- monoclinic zirconium dioxide [No. 14], Os<sub>Zr</sub>, charge -3, spin 1/2, about C1 symmetry, nucleus: Zr with 7 O at 2.10 to 2.25 Å, 2.9 Å from the atom with the most spin: r2SCAN on HSE06 geometries (remark: hardly checked against measurements for such a metal; this charge is never the stable one; the isotropic part lacks core polarization; in a test radical the isotropic part was over 25% off the all-electron value) ⁹¹Zr anisotropic hyperfine coupling constant b (A∥ = a + 2b) 1.15 MHz
- MnCl<sub>2</sub> (10-14) surface, reaction Mn* + 2 Cl* + CH3COOH(g) → Mn vacancy + MnCl(CH3COO)(g) + HCl(g) at a top Mn atom (originally bonded to 5 Cl), 1.58 nm² surface cell: rev-vdW-DF2//r2SCAN+rVV10 (remark: r2SCAN+rVV10 missed its lab check on which materials etch) overall reaction energy, normalized per atom removed 2.51 eV
- gas-phase dissociative ionization e⁻ + Y(EtCp) → Y + EtCp⁺ + 2 e⁻: CCSD(T)//ωB97X-D3(BJ) (remark: not checked against measurements; a ground state's spin is unsure; an atom's spin-orbit lowering may be too small) thermochemical reaction threshold ΔE(0 K) 12.24 eV
- ruthenium metal [No. 194], random substitution of ruthenium by antimony, mean over directions with stationary atoms, 3.1 defects for every 100 sites of the host lattice: PBEsol + Kubo-Greenwood residual (zero-temperature) resistivity 26.9 micro-ohm cm, specific residual resistivity of the defects ρ<sub>0</sub>/c 8.6 μΩ cm per % of sites